DFT results

At the hybrid DFT (HSE06) level, Cr2LaP2 (I4/mmm) shows a DOS near EF (about ±0.4 eV) of 0.438 states/eV per atom, an electron spin polarization in an energy window around EF of -30.17 % and a largest atomic spin magnetic moment of 2.796 μB. According to DFT (r2SCAN), a neutral Pd monovacancy in Zn5PdMg2 (I4/mmm) (supercell of 32 atoms) has a DOS near EF (about ±0.4 eV) of 0.300 states/eV per atom. According to r2SCAN+SOC, Nb2W3Mo2 (R-3m) has a DOS near EF (about ±0.4 eV) of 0.441 states/eV per atom. According to DFT (r2SCAN), a neutral Ga-on-Y antisite defect in AlGa5Y (P4/mmm) (supercell of 28 atoms) has a DOS near EF (about ±0.4 eV) of 0.365 states/eV per atom. According to r2SCAN-L, a neutral Ni self-interstitial in ZnNi4Y2As3 (P-4m2) (supercell of 30 atoms) has a DOS near EF (about ±0.4 eV) of 0.527 states/eV per atom. According to mBEEF, a Ga substitutional on Si (site 1 of 2) in Zr2Si (P31m) (sublattice concentration 1/9) has a DOS near EF (about ±0.4 eV) of 0.827 states/eV per atom. According to r2SCAN+rVV10, a Pt substitutional on Fe (next to 12 Ni) in Ni8Fe3Mn (F222) (sublattice concentration 1/9) has a DOS near EF (about ±0.4 eV) of 0.727 states/eV per atom, an electron spin polarization in an energy window around EF of -59.09 %, a net magnetic moment of the simulation cell (spin only) of 51.91 μB and a largest atomic spin magnetic moment of 3.591 μB. According to r2SCAN+SOC, a Cd substitutional on Zn in ZnIr3W2 (P4/mmm) (sublattice concentration 1/4) has a DOS near EF (about ±0.4 eV) of 0.497 states/eV per atom. According to DFT (PBEsol), Hf6BGe2 (P31m) has a DOS near EF (about ±0.4 eV) of 0.699 states/eV per atom. At the DFT (PBEsol) level, FeTaGe (P6_3mc) shows a DOS near EF (about ±0.4 eV) of 0.729 states/eV per atom, an electron spin polarization in an energy window around EF of -36.77 % and a largest atomic spin magnetic moment of 0.835 μB. At the TM level, full-Heusler InNi2Sc shows a DOS near EF (about ±0.4 eV) of 0.668 states/eV per atom. At the DFT (PBEsol) level, a neutral Ir-on-Ga antisite defect in GaIrFe (P-62m) (supercell of 27 atoms) shows a DOS near EF (about ±0.4 eV) of 0.707 states/eV per atom, an electron spin polarization in an energy window around EF of -19.44 %, a net magnetic moment of the simulation cell (spin only) of 25.76 μB and a largest atomic spin magnetic moment of 2.846 μB. According to DFT (PBEsol), Nb4Mo3Cr (P4/mmm) has a DOS near EF (about ±0.4 eV) of 0.779 states/eV per atom. According to DFT (PBEsol), Pd2Pt5Nb (I4/mmm) has a DOS near EF (about ±0.4 eV) of 0.861 states/eV per atom. At the DFT (PBEsol) level, Ag substituting for Ru in Mo2RuAl5 (P4/mmm) (1 in 4) shows a DOS near EF (about ±0.4 eV) of 0.634 states/eV per atom. According to v2-sregTM, Ni4MgAs2 (P4_2/mnm) has a DOS near EF (about ±0.4 eV) of 0.624 states/eV per atom. According to DFT (PBEsol), a Zr substitutional on Y (next to 1 Sn, 6 Y and 7 Zn) in SnZn3Y4 (R-3m) (sublattice concentration 1/16) has a DOS near EF (about ±0.4 eV) of 0.683 states/eV per atom. At the r2SCAN+SOC level, Cl substituting for P in Pa3P4 (I-43d) (1 in 16) shows a DOS near EF (about ±0.4 eV) of 1.475 states/eV per atom. At the DFT (PBEsol) level, ordered CdSnSe1.5Te0.5 (P4mm) shows a DOS near EF (about ±0.4 eV) of 0.213 states/eV per atom. According to hybrid DFT (HSE06), a neutral Al monovacancy (site 8 of 9) in Al9CuNiPt4 (Cm) (supercell of 45 atoms) has a DOS near EF (about ±0.4 eV) of 0.346 states/eV per atom. According to hybrid DFT (HSE06), a neutral N monovacancy in GaV3N (Cmcm) (supercell of 30 atoms) has a DOS near EF (about ±0.4 eV) of 0.461 states/eV per atom. According to DFT (r2SCAN), a P substitutional on C (next to 3 Hf and 3 Ti) in Hf2TiC2N (P3m1) (sublattice concentration 1/8) has a DOS near EF (about ±0.4 eV) of 0.270 states/eV per atom. According to HISS, Ba2RuIrGa6 (Fm-3m) has a DOS near EF (about ±0.4 eV) of 0.308 states/eV per atom. According to DFT (PBEsol), Si substituting for P in Cu3P (P63cm) (1 in 6) has a DOS near EF (about ±0.4 eV) of 0.176 states/eV per atom.